WC run on Cu3Au-type Pt3Pb finished: ΔEf = -0.11 eV per atom
PBEsol run on tetragonal Ba2RuCuN (space group P4/mmm) finished: cell volume per atom = 23.7 Å³ per atom
GFN1-xTB (tight binding) run on orthorhombic Ga2AlP2As (space group Imm2), (010) biaxial strain, ε = +3% finished: cell volume per atom = 23.3 Å³ per atom
PET-MAD-S 1.6 (machine-learned potential) run on trigonal Zr6C (space group P-31m) finished: bulk modulus K = 88 GPa